[r2SCAN meta-GGA] RbLi2YCl6 (space group R-3), (11-20) surface, 13.0 Å film: calculated smallest direct gap = 5.139 eV